{"compound": "alpha-quartz SiO2", "space_group": "P3_221, #154", "system": "C-for-Si substitution complexed with Na in an interstitial position", "method": "PBE0", "remark": "the host may rearrange around C_Si–Na_i(-1); the host may rearrange around C_Si–Na_i(-2); some electrons of C_Si–Na_i(-2) may be the host's own; C_Si–Na_i can rearrange into a lower defect", "(−/2−) level relative to the valence band maximum [eV]": 7.74}
{"compound": "palmierite-type Sr3P2O8", "system": "Li-for-Sr substitution, 6c (0, 0, 0.21)", "method": "DD-RSH-CAM", "remark": "further charges may be stable", "(0/−) level relative to the valence band maximum [eV]": 2.02, "(0/−) level's depth below the conduction band minimum [eV]": 7.56}
{"compound": "CuScS2", "space_group": "P3m1", "system": "S vacancy, site 1c at 2/3 1/3 0.14", "method": "HSE", "remark": "further charges may be stable", "(2+/0) level relative to the valence band maximum [eV]": 0.65, "(2+/0) level's depth below the conduction band minimum [eV]": 1.24}
{"compound": "wurtzite AlN", "space_group": "P6_3mc, #186", "system": "Zr-for-Al substitution complexed with the N self-interstitial", "method": "r²SCAN", "(2+/+) level relative to the valence band maximum [eV]": 0.23, "(+/0) level relative to the valence band maximum [eV]": 1.34, "(0/2−) level relative to the valence band maximum [eV]": 3.75}
{"compound": "ZnCd2Hg2Te5", "space_group": "I-4m2, #119", "system": "Cd vacancy", "method": "HSE", "remark": "further charges may be stable", "(2+/0) level relative to the valence band maximum [eV]": 0.05, "(2+/0) level's depth below the conduction band minimum [eV]": 0.82, "(0/2−) level relative to the valence band maximum [eV]": 0.29, "(0/2−) level's depth below the conduction band minimum [eV]": 0.59}
{"compound": "AlF3", "space_group": "Cmcm", "system": "interstitial F", "method": "r2SCAN with HSE06 band edges", "(+/0) level relative to the valence band maximum [eV]": 0.54, "(+/0) level's depth below the conduction band minimum [eV]": 9.71, "(0/−) level relative to the valence band maximum [eV]": 5.78, "(0/−) level's depth below the conduction band minimum [eV]": 4.47}
{"compound": "calcite-type InBO3", "system": "O self-interstitial", "method": "HSE", "(+/0) level relative to the valence band maximum [eV]": 0.79, "(+/0) level's depth below the conduction band minimum [eV]": 3.91, "(0/−) level relative to the valence band maximum [eV]": 2.81, "(0/−) level's depth below the conduction band minimum [eV]": 1.89, "(−/2−) level relative to the valence band maximum [eV]": 2.87, "(−/2−) level's depth below the conduction band minimum [eV]": 1.83}
{"compound": "m-ZrO2", "system": "Al-for-Zr substitution complexed with a Sc-for-Zr substitution", "method": "HSE", "remark": "the host may rearrange around Al_Zr–Sc_Zr(0)", "(0/2−) level relative to the valence band maximum [eV]": 1.35, "(0/2−) level's depth below the conduction band minimum [eV]": 3.86}
{"compound": "Ti3Bi6TeO18", "space_group": "P1, #1", "system": "Ti vacancy, position 1a, x/a = 0.36, y/b = 0.04, z/c = 0.78", "method": "r2SCAN with HSE06 band edges", "(+/0) level relative to the valence band maximum [eV]": 0.87, "(+/0) level's depth below the conduction band minimum [eV]": 2.88, "(0/−) level relative to the valence band maximum [eV]": 1.43, "(0/−) level's depth below the conduction band minimum [eV]": 2.32, "(−/2−) level relative to the valence band maximum [eV]": 1.49, "(−/2−) level's depth below the conduction band minimum [eV]": 2.26}
{"compound": "Y(BH4)3", "space_group": "Fm-3c", "system": "interstitial H", "method": "HSE", "(+/−) level relative to the valence band maximum [eV]": 4.63, "(+/−) level's depth below the conduction band minimum [eV]": 1.27}
{"compound": "orthorhombic BaGeO3", "system": "Al-for-Ge substitution", "method": "r2SCAN with HSE06 band edges", "(+/0) level relative to the valence band maximum [eV]": 0.86, "(+/0) level's depth below the conduction band minimum [eV]": 4.63, "(0/−) level relative to the valence band maximum [eV]": 1.66, "(0/−) level's depth below the conduction band minimum [eV]": 3.83}
{"compound": "ferroelectric TaLiO3", "system": "La-for-Li substitution", "method": "r2SCAN with HSE06 band edges", "remark": "further charges may be stable", "(2+/+) level relative to the valence band maximum [eV]": 4.82, "(2+/+) level's depth below the conduction band minimum [eV]": 0.56}